Within Stillinger-Weber (force field), Zn3Cd4S5Te2 in R3m (pressurized to 1.5 GPa) is found to have a volume of 24 Å³/atom.